Computed values

Q: What does BLYP+D3(BJ) give for Ga2SeS [#160] (biaxially strained by +2% in the (0001) plane, cell otherwise fixed)?
A: The theoretical bandgap energy is 0.95 eV.

Q: What does DFT (PBEsol) give for La3Y3Zn3AlGa2 [#44]?
A: The frequency of the lowest Γ-point optical mode (negative values denote imaginary frequencies) is 43.92 cm-1.

Q: What does DFT (PBEsol) give for L1₁-ordered PtCu (under 9 GPa) (remark: without LO-TO splitting)?
A: The highest Γ-point phonon frequency is 268 cm-1.

Task: estimate the PET-OMat-S (machine-learned potential) result for L12 trinickel aluminide.
Answer: frequency of the lowest Γ-point optical mode (negative values denote imaginary frequencies) 205.6 cm-1

Task: estimate the DFT (PBEsol) result for ZrMoSi6 [P4/mmm].
Answer: mean atomic volume 14.5 A^3/atom

Task: estimate the r2SCAN meta-GGA result for GaAlB2N4 [#38] ((001)-plane biaxial strain: +0.8%).
Answer: first-shell Al bond distance (max.) 1.851 Å and (001) out-of-plane strain -0.537 %

Q: What does r2SCAN meta-GGA give for ScAlN2 [P3m1] (-0.75% uniaxial strain along [11-20])?
A: The avg. transverse strain εT is 0.257 %.

Q: What does PET-OMAD-S (machine-learned potential) give for Ga8As5Sb3 [#160]?
A: The enthalpy of formation is -0.21 eV per atom.

Task: estimate the MACE-MPA-0+D3(BJ) (machine-learned potential) result for PSe2 [#5] (remark: doubtful).
Answer: frequency of the lowest Γ-point optical mode (negative values denote imaginary frequencies) 25.50 cm-1

Task: estimate the DFT-LDA result for Cs3Li3Sb2 [#166].
Answer: mean atomic volume 35.9 A^3/atom

Q: What does HSE06 hybrid DFT give for ScSnTe [P4/nmm] (at 2 GPa)?
A: The mean atomic volume is 24.4 A^3/atom.

Q: What does vdW-DF3-opt2 give for La6P4TeSe [#12]?
A: The enthalpy of formation is -1.73 eV per atom.

Q: What does HSE06 hybrid DFT give for Pb3SnS4 [#166] (under 2 GPa)?
A: The theoretical direct gap Eg,dir is 0.381 eV.

Task: estimate the r2SCAN meta-GGA result for CsRbOsO2F4 [#8].
Answer: total (electronic + ionic) dielectric constant 8.0

Task: estimate the r2SCAN meta-GGA result for 2H-aluminum phosphide.
Answer: theoretical bandgap energy 2.30 eV
Measurements on AlP (adamantine, F-43m) find a band gap of 2.41 eV (300 K).

Q: What does r2SCAN+SOC give for CsNa2SbSeS3 [#8]?
A: The mean atomic volume is 30.9 A^3/atom.

Q: What does r2SCAN meta-GGA give for PtNi4 [#87] (-4.5% uniaxial deformation along [110])?
A: The N(E) within ~0.2 eV of EF is 1.125 states/eV per atom, the spin polarisation near the Fermi level is -73.29 %, the largest on-site spin moment is 0.836 μ_B, the total energy per atom referenced to zero strain is 16.77 meV per atom and the uniaxial stress (tension positive) is -9.936 GPa.

Q: What does HSE06 hybrid DFT give for NbCoMo4 [#35] ((001)-plane biaxial strain: +2.4%) (remark: without LO-TO splitting)?
A: The highest Γ-point phonon frequency is 276 cm-1.

Q: What does MS2 give for NaCuHgSnSSe3 [P1]?
A: The theoretical direct gap Eg,dir is 0.150 eV.

Task: estimate the r2SCAN meta-GGA result for Hg2SnPbAs4 [#121].
Answer: volumetric mass density 7.263 g/cm³, mean nearest-neighbour distance 2.657 Å, lattice parameter along the a axis 6.161 Å, cell parameter along the c axis 12.37 Å and mean Pb-site bond distance (CN = 4) 2.757 Å

Q: What does DFT (PBEsol) give for W2IrCuAl2 [#22]?
A: The K0 is 225 GPa.

Q: What does DFT (PBEsol) give for Nb2PdPt5 [#21]?
A: The theoretical bandgap energy is 0.00 eV.

Task: estimate the PBEsol on HSE06 bands+SOC result for N [Immm] (at 3 GPa).
Answer: μn (directional avg., T = 300 K) 42.32 cm²/Vs

Q: What does r2SCAN meta-GGA give for Cs2SrMnI2Br4 [#139]?
A: The theoretical bandgap energy is 3.30 eV.